Crystal & Space group & Theory & Formation enthalpy [eV/atom] \\
\hline
Sc2Ir5AlB2 & P4/mbm & r²SCAN & -1.0 \\
Ca$_{15}$Cu$_{16}$MnO$_{32}$ & I4/mmm, tetragonal & r²SCAN+U & -2.0 \\